crystal & system & functional & remark & E_kin,slab(t = 70.7 fs) [eV] & E_kin,slab(t = 94.7 fs) [eV] & E_kin,slab(t = 118.7 fs) [eV] & E_kin,slab(t = 160.7 fs) [eV] & E_kin,slab(t = 496.7 fs) [eV] \\
\hline
clean Si(100)-p(2×2) asymmetric-dimer surface after addition of 10.2 Cl/nm² & one impact of a neutral 15 eV Ar atom, vertical incidence, aimed 0.1 Å from the highest Si, line passing 1.85 Å from an Cl at z = +1.0 Å and 0.10 Å from an Si at z = 0 (z up from the top), slab 0 K, depth below the host's top atom, negative above & r²SCAN molecular dynamics & one trajectory, not a mean & 5.32 & 4.99 & 5.92 & 4.80 & 2.92 \\